Task: estimate the rev-vdW-DF2 result for the surface reaction ZrI₄* + AlCl₃* → AlCl₃I* + ZrI₃* on Al-terminated D0_23-ZrAl₃(110).
Answer: transition-state Zr–I bond length for the bond being broken 4.83 Å, I···Al distance in the TS geometry (bond making) 3.06 Å, imaginary frequency of the transition state (magnitude, rigid slab) 42 cm^-1, total net Bader charge of the adsorbed species in the TS geometry -2.27 e and ZPE correction to the forward barrier -0.01 eV

Task: estimate the LAK on r2SCAN geometries result for an O atom (bonded to 1 In and 3 Zn; 2.95 Å from the defect) at an O vacancy holding two H (charge +2; as one H on metal and a hydroxyl; the missing O was bonded to 4 Zn; nearest metals Zn at 1.9 Å, Zn at 2.0 Å, Zn at 2.2 Å, Zn at 2.4 Å and Zn at 2.7 Å) in amorphous In-Zn oxide (In:Zn = 1:5) (remark: such values missed their lab check; a learned potential made the glass).
Answer: ¹⁷O C_Q 2.75 MHz

Q: What does HSE06 hybrid DFT give for W on Hf's site in HfO2 (Pca21) (charge -2, spin 1, about C1 symmetry, nucleus: Hf with 7 O at 2.08 to 2.27 Å, 3.78 Å from the atom with the most spin) (remark: this charge is never the stable one; the electron may be partly the host's own)?
A: The net unpaired spin inside the atomic Voronoi polyhedron is 0.006 electrons and the d-orbital spin population in the atom's PAW sphere is 0.006 electrons.

Task: estimate the r2SCAN meta-GGA result for PtAl2 (Fm-3m) (fluorite-type structure, in tension along [210], other stresses relaxed).
Answer: spacing of the Al-Al neighbours stretched most by the load at 0% strain in tension 2.949 Å, spacing of the Al-Al neighbours stretched most by the load at 1% strain in tension 2.975 Å, spacing of the Al-Al neighbours stretched most by the load at 2.5% strain in tension 3.015 Å, spacing of the Al-Al neighbours stretched most by the load at 5% strain in tension 3.087 Å and spacing of the Al-Al neighbours stretched most by the load at 7.5% strain in tension 3.165 Å

Task: estimate the r2SCAN+rVV10 result for an O vacancy near the interface of SiO₂ on polar GaN surfaces (3.0 Å into the amorphous SiO2 from interface 1, the Ga face, (0001), of GaN against SiO2, total charge 0, reaction: among the atoms of Si-Si + HF, a step that breaks Ga-F, Si-Si and O-H and forms Ga-H, Si-F and Si-F) (remark: one path at one site in one model; not checked against measurements).
Answer: energy change of the reaction (products minus reactants) -1.18 eV

Task: estimate the rev-vdW-DF2 with spin-orbit coupling result for a bilayer of PtSSe (S-Pt-Se from the bottom) on ZrS2 in AbC AcB stacking (sites lettered from the bottom, anions in capitals, strained to a common lattice) (remark: not checked against measurements).
Answer: valence band edge Ev relative to the upper vacuum level (at fractional position 0.28 along the line from Γ to K) -5.511 eV, layer 1 character of the valence-band maximum (bottom layer = 1) 18 %, layer 2 character of the valence-band maximum (bottom layer = 1) 82 %, conduction band minimum at M relative to the top vacuum level -4.858 eV, fraction of the CBM state localized on layer 1 from the bottom 99 % and fraction of the CBM state localized on layer 2 from the bottom 1 %

Q: What does PBEsol on HSE06 geometries give for the Ti–Mg complex (Ti_{Al}–Mg_{Al}) in AlN (charge +1, spin 1/2, about Cs symmetry, nucleus: Al with 4 N at 1.89 Å, 2.87 Å from the atom with the most spin)?
A: The e²qQ/h of ²⁷Al is 1.43 MHz and the net unpaired spin inside the atomic Voronoi polyhedron is -0.003 electrons.

Q: What does rev-vdW-DF2 give for the transition state for diffusion of H into the Rh(100) surface (the most weakly bound atom of an adsorbed layer of 15.5 H atoms/nm² (9 per cell), with the others left on the surface, between its most stable site on the surface and that up to 2.15 Å deep)?
A: The maximal host-lattice displacement u_max produced jointly by all H atoms in the cell is 0.37 Å and the elastic energy stored in the cell's host lattice by all its hydrogen atoms is 0.57 eV.

Q: What does r2SCAN meta-GGA give for B interstitial in a-Ti₄₇N₃₃O₂₀ (initially placed in the largest voids and relaxed, averaged over sites) (remark: not checked against measurements; a learned potential made the glass)?
A: The insertion energy relative to bulk B is 0.82 eV.

Q: What does PBE0-D3(BJ)//ωB97X-D3(BJ) give for the reaction of VOCl₃ with N₂H₄ to form VO(NH₂NH)Cl₂ and HCl in the gas phase (remark: the same calculation in ωB97M-V missed its lab check on transition metals' reaction enthalpies)?
A: The ΔH_rxn at 298 K is -16.9 kJ/mol.

Q: What does r2SCAN meta-GGA give for Cd on Si's site at the perfect 60° dislocation in Si (Fd-3m) (Burgers vector 1/2⟨110⟩, line along ⟨110⟩, glide plane (111), core structure: glide set, with a 5/7 ring and its core atoms paired along the line, one defect per 15.4 Å of line) (remark: this method missed its lab check)?
A: The binding energy to the dislocation (positive = attractive) at a Fermi level 0.21 eV above the VBM is 1.39 eV and the binding energy to the dislocation (positive = attractive) at a Fermi level 0.34 eV above the VBM is 1.49 eV.

Task: estimate the r2SCAN+rVV10 result for SiH2(NHtBu)2 adsorbed on fluorinated bixbyite In2O3(111), with 3.4 bridging F per nm² (non-dissociative adsorption, θ = 0.56 nm⁻²) (remark: not checked against measurements; at best metastable, as a reacted form is lower in r2SCAN+rVV10).
Answer: E_ads (negative for stable adsorption) -2.13 eV

Q: What does r2SCAN+rVV10 give for wurtzite Al₀.₇₅Sc₀.₂₅N:Zr with 6.25% cation-site substitution and 2.08% of cation sites vacant for charge compensation ((0001) layer under equibiaxial strain of -1%, one Al₃₂Sc₁₂Zr₃N₄₈ special quasi-random cell, domain-wall-free polarity inversion through the h-BN-like layered structure)?
A: The mean anion–cation relative displacement is 1.028 Å and the mean effective charge of an anion over its switching displacement is -2.99 e.

Task: estimate the ωB97M-V//r2SCAN+rVV10 result for the ligand transfer F* + SiCl(CH3)3 → Cl* + SiF(CH3)3, which hands Cl to a top Ga atom (originally bonded to 3 F and 2 O) on fluorinated (010)-oriented beta-phase Ga₂O₃, fluorine areal density 11.6×10¹⁴ cm⁻² (1.37 nm^2 surface supercell) (remark: not checked against measurements; the surface is metastable, as it has a lower form).
Answer: E_ads before reaction (negative = bound) -1.03 eV, E_rxn, isolated reactants to isolated products -0.77 eV, energy of the adsorbed products relative to the separated reactants, before desorption -1.72 eV and desorption energy of the product molecule 0.95 eV

Task: estimate the r2SCAN molecular dynamics result for the recoil ejection of Si from the surface of reconstructed NH₂- and NH-terminated amorphous Si₃N₄ surface with 3.4 HF/nm² added (kick along the outward normal to the Si atom and not to its ligands, which has 3 Si-N and 1 Si-F bonds to the surface or its ligands and lies 2.02 Å below the highest atom, 1.16 nm² cell at 0 K) (remark: not checked against measurements; it probably has to squeeze past another atom; a learned potential made the glass).
Answer: recoil ejection threshold for Si leaving as SiF 18.5 eV

Q: What does LDA + Landauer transport give for manganese at the (110) twist boundary (Σ3) of bcc molybdenum (substitutional at Mo site, 2.37 solute atoms/nm²) (remark: the same calculation in r2SCAN missed its lab check on pure metals' clean boundaries; the functionals differ widely on the added resistance; what a magnetic solute adds depends strongly on the functional; the functionals differ on the solute's moment; may not be converged)?
A: The RA of the spin-up channel alone is 1.59 fΩ m² and the spin-down channel area-specific resistance is 1.58 fΩ m².

Q: What does DD-r2SCAN give for the Si–Si complex (Si_{B}–Si_{B}) in cubic AsB (#216) (charge-state-specific ground-state geometry) (remark: the pair may not be bound; not checked against measurements)?
A: The ε(+/0) − Ev is 1.47 eV, the linear pressure coefficient of ε(+1/0) − E_VBM is -6 meV/GPa and the d[EC − ε(+1/0)]/dP is 0 meV/GPa.

Task: estimate the HSE06 on r2SCAN geometries result for a Zn atom (with a share of the trapped electrons; neighbours O at 1.91 and 1.93 Å; nearest metal In at 2.61 Å; 1.48 Å from the defect) at an O vacancy with one H 3.6 Å away (charge -1; as H on metal; the missing O was bonded to 2 In and 1 Ga; the metals nearest to the vacant site are Zn at 1.5 Å, In at 1.9 Å, Zn at 2.1 Å, Zn at 2.6 Å and Ga at 3.0 Å) in melt-quenched amorphous InGaZnO₄ (quench rate 270 K/ps) (remark: such values missed their lab check; a learned potential made the glass; metals trap two of the electrons, and in HSE06 such forms are almost never as stable as charge +1; includes a lasting rearrangement of the glass).
Answer: C_Q (e²qQ/h) of ⁶⁷Zn 44.3 MHz and asymmetry parameter of the nuclear quadrupole interaction 0.27

Task: estimate the rev-vdW-DF2 result for the dissociation of adsorbed SiH₃N(CH₃)₂ into adsorbed SiH₂N(CH₃)₂ and H on Cl-covered, Si-terminated tetragonal WSi₂(112) (8.0 Cl nm⁻²) (cell cross-section 1.24 nm^2) (remark: the layer has a lower arrangement that the search missed; the surface itself rearranges; may include a further rebuilding of the surface).
Answer: transition-state Si–H bond length for the bond being broken 2.38 Å, imaginary frequency of the transition state (magnitude, rigid slab) 503 cm^-1, total net Bader charge of the adsorbed species in the TS geometry -0.06 e and ZPE correction to the forward barrier -0.03 eV

Task: estimate the r2SCAN meta-GGA result for HfO₂:(Y,W) in the polar Pca2₁ phase, on 6.25% and 3.12% of cation sites respectively (zero stress, single Hf₂₉Y₂WO₆₄ SQS, lowest-energy unconstrained switching path found, 32 f.u. reversed) (remark: not checked against measurements).
Answer: ferroelectric switching barrier 49.2 meV per formula unit

Q: What does HISS give for C on Si's site near the interface of SiO2 on the polar faces of 4H-SiC (model 3) (3.8 Å into the 4H-SiC from interface 2, the C face, (000-1), of 4H-SiC against SiO2, at a site bonded to 4 C, Fermi level at the VBM of 4H-SiC, against graphite and Si) (remark: one site in one model; not checked against measurements)?
A: The E_f (q = 0) is 4.29 eV.

Task: estimate the HSE06 ΔSCF on r2SCAN+rVV10 geometries result for a C atom (bonded to H, N and 2 C; one of 2 alike) of intact adsorbed SiH3(NiPr2) on bare Ge(100) p(2×2) surface with tilted dimers (adsorbate coverage of 0.78 per nm²) (remark: its lab check passed, but had no case like this).
Answer: C 1s core ionization energy (relative to the vacuum level of the surface with no adsorbate, calibrated using one experimental peak) 291.02 eV

Q: What does HSE06-D3(BJ) on r2SCAN+rVV10 geometries give for one H atom on free-standing monolayer h-BN with a 21.8° tilt boundary of pentagons and heptagons, with B-B bonds (the relaxed defect's two sides differ, and one is called the upper, where it lands from above)?
A: The total magnetic moment μ_tot (spin contribution) is 1 μ_B.

Task: estimate the r2SCAN molecular dynamics result for the Te primary knock-on atom (PKA) in Sb₂Te₃ (tetradymite-type (R-3m), 3-fold Sb coordination of the PKA, 140 atoms, 0 K, r2SCAN+rVV10 lattice constants, PKA direction [0.09 0.91 -1 0.08] in four-index hexagonal notation, 16° from the nearest PKA→neighbour bond vector, passing 0.8 Å from the Sb atom 2.9 Å along its path, one run with E_PKA = 17.2 eV).
Answer: recoil atom kinetic energy after 80.04 fs 1.95 eV, recoil atom kinetic energy after 117.18 fs 1.19 eV, recoil atom kinetic energy after 177.42 fs 0.19 eV, recoil atom kinetic energy after 265.59 fs 0.10 eV, recoil atom kinetic energy after 393.09 fs 0.17 eV and recoil atom kinetic energy after 588.09 fs 0.70 eV